Calculations on Cr migration by the interstitial mechanism in CoSi2 (Fm-3m) with RPBE on r2SCAN geometries yield a μ(Cr) in the lowest-energy state of 1.49 Bohr magnetons.
With RPBE on r2SCAN geometries, we obtain for one impact of a neutral 25 eV Ar atom on α-SiO2(0001) (quartz) with 9.7 geminal Si–OH per nm² (normal incidence, impact line 1.53 Å from a top O atom and 1.77 Å from a H atom 0.1 Å below the top, slab at 0 K, at peak force on the projectile) (remark: not checked against measurements; one trajectory, not a mean) an E_pot relative to the resting slab plus the isolated projectile of 10.90 eV.
Calculations on the aqueous cleavage of the Si-O bond of Si(C(CH3)3)(CH3)2-OSiH3 (a cluster model of a silylated oxide or low-k film) by OH⁻ (3 further explicit waters, etchant at 1 mol/L, associative path) with ωB97M-V/SMD//B3LYP-D4 (remark: this method missed its lab check) yield a ΔG‡(25 °C, largest rise from reactants or any earlier minimum) of 86.5 kJ mol⁻¹, a base-10 logarithm of the per-bond Eyring rate in s⁻¹ at 25 °C and an etchant concentration of 1 mol L⁻¹ of -2.4 and a base-10 logarithm of the second-order rate constant per bond in L/(mol·s) from the Eyring equation at 25 °C and infinite dilution of -2.4.
Calculations on Si2H6(ads) → 2 SiH3(ads) on Mo(321) with 10.8 preadsorbed F atoms per nm² (1.11 nm² surface supercell) with rev-vdW-DF2 (remark: this method missed its lab check on clean surfaces' barriers; an adsorbate has partly split; an adsorbed state may be short-lived; it may split as it lands; the layer rearranges into a higher form than its reference, and a lower one may exist; the barrier may be too low, as DFT didn't follow the whole path) yield an activation energy from the adsorbed reactant of 0.73 eV.
With RPBE on rescaled rev-vdW-DF2 geometries, we obtain for niobium substituting for a single nickel atom 0.7 Å beneath the nickel-terminated (100) surface of delta-Ni2Si (lattice parameters b < a < c) (remark: the same calculation in rev-vdW-DF2 missed its lab check on pure metals; a host atom moved far off its site; reference state: a whole plane shifted sideways, so it may depend on the slab's size) a segregation energy E_seg with respect to the same type of site at a depth of 3.8 Å (negative if this site is favoured) of 0.15 eV.
With r2SCAN+rVV10, we obtain for the reaction As-Se + H2 → As-H + H-Se of one molecule with one As-Se bond in glassy As2Se3 (for one 2.52 Å As–Se bond selected for low product energy, attacked As coordinated by 3 Se, leaving Se by 2 As, As–Se–As angle 87°) (remark: this method missed its lab check on reaction energies; a learned potential made the glass) a G(products) − G(reactants) at 25 °C with each gas at 1 bar of 0.56 eV, a G(products) − G(reactants) at 400 °C with each gas at 1 bar of 1.02 eV and a G(products) − G(reactants) at 900 °C with each gas at 1 bar of 1.63 eV.
With HISS, we obtain for C on Si's site near the interface of SiO2 on 4H-SiC(11-20) (2.3 Å into the 4H-SiC from interface 1, at a site bonded to 4 C, Fermi level at the VBM of 4H-SiC, against graphite and Si) (remark: one site in one model; not checked against measurements) a formation energy for a defect charge of +1 of 3.88 eV and a formation energy for a defect charge of 0 of 3.88 eV.
With HISS, we obtain for interstitial O near the interface of amorphous Al2O3 on amorphous SiO2 (3.4 Å into the amorphous Al2O3 from interface 1, bonded to 1 O + 1 Si at charge +1, bonded to 2 Si at charge -2) (remark: one site in one model; the defect moves or rebonds away from this site; its depth differs with its charge; the same calculation in HSE06 missed its lab check) a +1/0 CTL referenced to the VBM of amorphous Al2O3 of 1.32 eV.
With DFT-r2SCAN, we obtain for As on N's site next to F on N's site in wurtzite GaN (P63mc) (net spin 1 μB at charge +1 and 0 μB at charge 0) (remark: one charge is never the lowest (negative U); this method missed its lab check) a trap level Et − Ev (1+/0) of 1.42 eV and a trap depth Ec − Et (1+/0) of 0.95 eV.
With r2SCAN+rVV10, we obtain for the ligand transfer F* + SiHCl(CH3)2 → Cl* + SiHF(CH3)2, which hands Cl to a top Zr atom (originally bonded to 6 F) on ZrF4 in the amorphous phase (surface unit cell of 1.39 nm²) (remark: one site of one small amorphous model) a Cl-Zr distance of the newly formed bond in the product of 2.32 Å.
With TASK on r2SCAN geometries, we obtain for orthorhombic Pmc2₁ MgZnO2 with In at 1.3×10²¹ cm⁻³ on 6.25% of Zn sites (long-range-ordered alloy, regularly spaced neutral dopants, constrained to the pristine r2SCAN cell, no SO coupling) (remark: not checked against measurements) an unfolded-band spectral weight at kF of 69 %, an In band character at EF of 22 % and a fraction of the band on the replaced host atom prior to doping, at the Fermi surface of 2.1 %.
With r2SCAN with a full core hole, we obtain for the O atom (of those within 4 Å) whose 1s level changes most at an O vacancy (charge 0) in non-crystalline InGaZnO4 formed by cooling at 270 kelvin per picosecond (remark: such values missed their lab check; a learned potential made the glass; some sites may ionize in a larger cell; some sites aren't minima in HSE06; some sites include a lasting rearrangement of the glass) a 1σ(E_centroid) for O K-edge XAS over 32 sites of 0.24 eV, an E_centroid (O K-edge XAS, 528–548 eV, 1 eV broadening, calibrated to expt. ZnO peak, avg. of the 3 sites bonded to 2 Ga + 1 Zn) of 538.78 eV, a 3-site mean of the normalised first moment M1/M0 of the O K-edge XAS for absorbers bonded to 2 In, 1 Ga and 1 Zn (528–548 eV integration window, 1 eV broadening, calibrated against the measured ZnO peak) of 538.64 eV, an E_centroid (O K-edge XAS, 528–548 eV, 1 eV broadening, calibrated to expt. ZnO peak, avg. of the 3 sites bonded to 2 In + 2 Zn) of 538.34 eV, an O K-edge XAS centroid (528–548 eV, 1 eV broadening, calibrated to the measured ZnO peak, averaged over the 4 O sites bonded to 3 In) of 538.35 eV and a 3-site mean of the normalised first moment M1/M0 of the O K-edge XAS for absorbers bonded to 1 In, 1 Ga and 1 Zn (528–548 eV integration window, 1 eV broadening, calibrated against the measured ZnO peak) of 538.60 eV.
Calculations on the O-transfer channel of the gas-phase IrH(PF3)3 + N2O reaction leading to IrH(O)(PF3)3 + N2 with PBE0-D3(BJ)//ωB97X-D3(BJ) (remark: the same calculation in ωB97M-V missed its lab check on transition metals' reaction enthalpies; a species has a lower, rearranged form; strong spin-orbit coupling is left out; a species is a high-lying triplet, not what would really form) yield a reaction enthalpy ΔHr (298 K) of -4.4 kJ mol⁻¹.
Calculations on a near-interface N vacancy with incorporated F in the Si3N4/Si(001) stack (0.3 Å from interface 1 on the amorphous Si3N4 side) with DFT-HSE06 (remark: one site in one model; shallow levels aren't counted; the defect moves or rebonds away from this site; includes a wider rearrangement of the stack; its depth differs with its charge) yield a stable charge state q for EF = EV (Si) of 2 e and a most stable charge state for a Fermi level at the Si conduction-band edge of 0.00 e.
Calculations on Ir migration by the vacancy mechanism in W2C (P-31m) (on W's site, paired with a vacancy of W) with DFT-r2SCAN yield a q_Bader(Ir) at the transition state of -0.45 e, a μ(Ir) at the transition state of 0 Bohr magnetons, a transition-state relaxation volume of -3.5 Å³, a shortest Ir-C interatomic distance at the saddle point of 2.12 Å and a shortest Ir-W interatomic distance at the saddle point of 2.66 Å.
With r2SCAN-D4//ωB97X-D3(BJ), we obtain for the gas-phase exchange Pt(CH3)2(cod) + Al(CH3)2Cl = Pt(CH3)(cod)Cl + Al(CH3)3 (cod: 1,5-cyclooctadiene) (remark: not checked against measurements) a reaction enthalpy ΔHr (298 K) of 51.9 kJ mol⁻¹.
With LAK on r2SCAN geometries, we obtain for an O atom (bonded to 2 Ga and 1 Zn; 2.89 Å from the defect) at interstitial H (charge -1; as a hydroxyl; nearest metals Ga at 2.4 Å, Ga at 2.4 Å, Ga at 2.6 Å, Ga at 2.9 Å and Ga at 3.0 Å) in amorphous ternary oxide containing gallium and zinc in a mole ratio of 2 to 1 (remark: such values missed their lab check; a learned potential made the glass; metals trap two of the electrons; includes a lasting rearrangement of the glass) a ¹⁷O quadrupole coupling constant (C_Q) of 3.83 MHz.
With DFT-r2SCAN, we obtain for a Ga atom (with a share of the trapped electrons; neighbours O at 1.91, 1.91 and 2.01 Å; nearest metal In at 2.86 Å; 1.44 Å from the defect) at an O vacancy with one H 2.9 Å away (charge -1; as H on metal; the missing O was bonded to 2 In, 1 Ga and 1 Zn; the metals nearest to the vacant site are Ga at 1.4 Å, In at 2.0 Å, In at 2.2 Å, Zn at 2.4 Å and Ga at 3.2 Å) in amorphous In-Ga-Zn oxide (In:Ga:Zn = 3:1:1) (remark: a learned potential made the glass; the structure isn't a minimum in HSE06; it may ionize in a larger cell; metals trap two of the electrons, and in HSE06 such forms are almost never as stable as charge +1) an increase in s-electron count within the atomic sphere relative to the same atom without the defect of 0.14.
With r2SCAN-D4/SMD//B3LYP-D4, we obtain for the aqueous cleavage of the Si-C bond of Si(OH)3-CH3 (a cluster model of a low-k organosilicate) by HF (4 further explicit waters, etchant at 1 mol/L, associative path) (remark: this method missed its lab check) a relative Gibbs energy of the pre-reactive complex (25 °C, separated reactants as zero) of 11.0 kJ mol⁻¹, a ΔG(separated reactants → TS1) for Si-F formation with 2 H transfers at 25 °C of 59.3 kJ mol⁻¹, a ΔG(INT) vs. separated reactants (adduct, 25 °C) of 28.3 kJ mol⁻¹, a second transition-state free energy at 25 °C for silicon–carbon bond cleavage with 4 hydrogen transfers, referenced to infinitely separated reactants of 150.8 kJ mol⁻¹ and a Gibbs free energy of the product complex relative to the separated reactants at 25 °C of -95.3 kJ mol⁻¹.
Calculations on a free-standing (011) film of 8 cation layers cut from polar orthorhombic (Pca21) HfO2 (polar axis c, with 4 H2O taken up on each face and 1 × (H⁺ taken off on the positive face and H⁺ added on the negative face) per 37 Å² cell) with LDA on r2SCAN+rVV10 geometries (remark: not checked against measurements; the bare film is only metastable) yield a H2O adsorption energy per cell relative to the bare film (negative = favorable) of -13.867 eV.
Calculations on a bilayer of H-WSTe (S-W-Te from the bottom) on H-WSTe (Te-W-S from the bottom) midway between AbA BcB and AbA CaC stacking (sites lettered from the bottom, anions in capitals) with optB86b-vdW (remark: not checked against measurements; sensitive to the choice of valence shells) yield an energy difference ΔE with respect to the AbA BcB stacking order of 17.84 meV per unit cell and an interlayer gap Δz between the interfacial atomic planes of 3.080 Å.
Calculations on the band of the antisymmetric W-F stretch of F bonded to Ru and W (the lower in wavenumber of 2 such; one mode per cell) at the reacting site after the step WF6 → WF5* + F* on Ru(0001) with no preadsorbed species (1.0 nm² supercell) with rev-vdW-DF2 (remark: the product may have lower forms) yield a mean bond length ⟨r⟩ of the stretching bonds of 2.033 Å.
With ωB97X-D3(BJ), we obtain for the gas-phase protolysis VCl4 + CH3OH → V(CH3O)Cl3 + HCl a S(TS) − S(separated reactants) at 298 K and 1 bar on the doublet spin surface of -143.0 J/(mol K) and a ΔZPE‡ (doublet, relative to separated reactants) of -9.6 kJ mol⁻¹.
Calculations on the reaction Rh(C2H4)2(acac)* → Rh(C2H4)(acac)* + C2H4* on Rh(111) precovered with 5.7 NH per nm² (1.57 nm² cell, acac: acetylacetonate) with r2SCAN+rVV10//rev-vdW-DF2 (remark: the same calculation in rev-vdW-DF2 missed its lab check on clean surfaces' barriers; the barrier may be far too high, as the path may not begin at the reactant's lowest pose; any barrier to entering the layer is left out; DFT didn't follow the whole path; the slab's lower magnetic state isn't used) yield a transition-state energy referenced to the vapor-phase reactant of -0.52 eV.